Computed values

* a-HfO$_{2}$ (6.7 OH/nm²), N atom (bonded to 2 C and Si, and to Hf of the surface) of intact adsorbed SiMe2(NMe2)2, at a coverage of 0.84/nm²: PBEsol ΔSCF on r²SCAN+rVV10 geometries (remark: not checked against measurements; one small patch, and a learned potential made the glass) N 1s BE shift referenced to N attached to 2 C and one Si in BDMADMS vapor -0.44 eV
* wet-etch step in which HF in water breaks the Si-O bond of the SiO$_{2}$ cluster model SiF$_{3}$-OSi(OSiH$_{3}$)$_{3}$, microsolvated by 3 extra waters, 1 mol/L etchant, associative route: PBE0-D3(BJ)/SMD//B3LYP-D4 (remark: this method missed its lab check) G$_{rel}$ of TS4 (Si-O scission, H transfer, T = 25 °C, isolated reactants as zero) 29.2 kJ/mol, relative Gibbs energy of the post-reaction complex (25 °C, separated reactants as zero) 11.3 kJ/mol